Computed values

Y2Rh2Zn (010) (Immm, no. 71), t_film = 5.8 Å; HSE06; theoretical energy gap 0.00 eV
La7Bi3N2 (Cmmm), (010) surface, 12.7 Å film; r2SCAN; theoretical energy gap 0.00 eV
K2LiGaAs2 (110) (Cmce, no. 64), t_film = 4.8 Å; r2SCAN+rVV10+SOC; theoretical energy gap 1.24 eV
RhCuSe4 (P2/m), (100) surface, 14.4 Å film; r2SCAN+SOC; theoretical energy gap 0.00 eV
La3ZnIn2 (110) (P4/mmm, no. 123), t_film = 8.0 Å; r2SCAN; theoretical energy gap 0.00 eV
Fe5CoNi4, (110) surface slab, approximately 8 Å in thickness, {310}-oriented in the parent tetragonal frame, manganese in place of the outermost iron; PBEsol+DMFT; theoretical energy gap 0.00 eV
Hg2Zn2S3Se (Cm); TPSSh; theoretical energy gap 1.15 eV
V (Pm-3n), (001) surface, 4.1 Å film; HSE06; theoretical energy gap 0.00 eV [measured: bulk V (phase not stated): band gap 0 eV (metallic, no gap)]